First-principles data

| Formula | Symmetry | Method | Average volume per atom [A^3/atom] |
|---|---|---|---|
| RbCdSb | P4/nmm | r2SCAN+rVV10 | 34 |
| K2Na2S3Se3 | P21 | r2SCAN+rVV10 | 25 |